MoSi$_5$C$_6$ (P3m1)
functional: PET-OMAD-S (machine-learned potential)
elastic constant C$_{44}$: 104.4 GPa
Poisson's ratio (Voigt–Reuss–Hill average): 0.242
longitudinal wave velocity of the polycrystalline aggregate: 9.915 km s⁻¹
transverse wave speed c$_T$ in a polycrystalline solid: 5.781 km s⁻¹
Debye characteristic temperature from elastic data: 865.9 K

LaZrZn$_6$ intermetallic (P-6m2)
functional: MACE-MPA-0 (machine-learned potential)
elastic constant C$_{44}$: 29.39 GPa
Poisson's ratio (Voigt–Reuss–Hill average): 0.357
longitudinal wave velocity of the polycrystalline aggregate: 3.741 km s⁻¹
transverse wave speed c$_T$ in a polycrystalline solid: 1.763 km s⁻¹
Debye characteristic temperature from elastic data: 222.5 K

ordered Hg$_{0.25}$Cd$_{0.75}$S$_{0.75}$Se$_{0.25}$ (R3m)
functional: PET-OMAD-S (machine-learned potential)
elastic constant C$_{44}$: 13.60 GPa
Poisson's ratio (Voigt–Reuss–Hill average): 0.374
longitudinal wave velocity of the polycrystalline aggregate: 3.696 km s⁻¹
transverse wave speed c$_T$ in a polycrystalline solid: 1.660 km s⁻¹
Debye characteristic temperature from elastic data: 188.9 K

Pb$_3$Sn$_3$S$_2$Se$_4$ (P-3m1)
functional: SG4
elastic constant C$_{44}$: 51.46 GPa
Poisson's ratio (Voigt–Reuss–Hill average): 0.271
longitudinal wave velocity of the polycrystalline aggregate: 3.715 km s⁻¹
transverse wave speed c$_T$ in a polycrystalline solid: 2.081 km s⁻¹
Debye characteristic temperature from elastic data: 232.4 K

GdTeF (P4/nmm)
functional: PBEsol
elastic constant C$_{44}$: 49.08 GPa
maximum local spin moment: 6.875 Bohr magnetons
Poisson's ratio (Voigt–Reuss–Hill average): 0.272
longitudinal wave velocity of the polycrystalline aggregate: 4.058 km s⁻¹
transverse wave speed c$_T$ in a polycrystalline solid: 2.271 km s⁻¹
Debye characteristic temperature from elastic data: 275.1 K

vanadium carbide V$_4$C (I4$_1$/amd)
functional: PET-OMat-S (machine-learned potential)
elastic constant C$_{44}$: 81.57 GPa
Poisson's ratio (Voigt–Reuss–Hill average): 0.336
longitudinal wave velocity of the polycrystalline aggregate: 7.351 km s⁻¹
transverse wave speed c$_T$ in a polycrystalline solid: 3.652 km s⁻¹
Debye characteristic temperature from elastic data: 534.1 K

GaAl$_2$P$_2$As (I-4m2)
functional: PET-OMAD-S (machine-learned potential)
elastic constant C$_{44}$: 52.34 GPa
Poisson's ratio (Voigt–Reuss–Hill average): 0.274
empirical-model Hv: 6.104 GPa
longitudinal wave velocity of the polycrystalline aggregate: 6.173 km s⁻¹
transverse wave speed c$_T$ in a polycrystalline solid: 3.442 km s⁻¹
Debye characteristic temperature from elastic data: 412.7 K

calcium tin phosphide Ca$_4$SnP (P4/mmm)
functional: PET-MAD-S 1.6 (machine-learned potential)
elastic constant C$_{44}$: 11.31 GPa
Poisson's ratio (Voigt–Reuss–Hill average): 0.284
longitudinal wave velocity of the polycrystalline aggregate: 4.669 km s⁻¹
transverse wave speed c$_T$ in a polycrystalline solid: 2.565 km s⁻¹
Debye characteristic temperature from elastic data: 270.8 K